First-principles data

KZn(CO3)F [#188]; r2SCAN; size of the Zn NMR quadrupolar coupling C<sub>Q</sub> 5.61 MHz; highest Zn NQR frequency 1.68 MHz; electric field gradient (EFG) V<sub>zz</sub> at carbon nuclei 2.84 ×10²¹ V/m²; C quadrupolar asymmetry parameter η<sub>Q</sub> 0.00; electric field gradient (EFG) V<sub>zz</sub> at oxygen nuclei 12.5 ×10²¹ V/m²; O quadrupolar asymmetry parameter η<sub>Q</sub> 0.54
hexagonal NiCu<sub>3</sub> [#187]; r2SCAN; unscreened Drude plasma frequency ħω_p 6.75 eV; smallest eigenvalue of the unscreened plasma frequency tensor 6.05 eV; ħω of the lowest plasmon 13.06 eV; LSPR quality factor −ε′/ε″ (λ = 633 nm) 0.72; solar absorptance α<sub>s</sub> (opaque) 28 %; visible light transmittance of a 10 nm film 27 %